r²SCAN run on Ni6V (R-3m) finished: shortest Ni–Ni distance = 2.32 Å, closest V–Ni contact distance = 2.39 Å
r²SCAN run on Ir3Sc2Zr2 (R-3m) finished: interband ε2 at 0.5 eV = 8.1, interband ε2 at 0.75 eV = 9.7, interband ε2 at 1 eV = 12, interband ε2 at 1.25 eV = 16, interband ε2 at 1.5 eV = 21, interband ε2 at 2 eV = 22
r²SCAN run on Al3Ni5 (Cmmm) finished: n(Ni 3d) per atom summed over filled states = 8.9, occupied Ni 3d band center relative to the Fermi level = -2.27 eV, n(Al 3p) per atom summed over filled states = 2.4, occupied Al 3p band center relative to the Fermi level = -4.52 eV
r2SCAN+rVV10 run on La3MgBi5 (P63/mcm) finished: D(EF) with spin-orbit interaction = 0.50 per eV per atom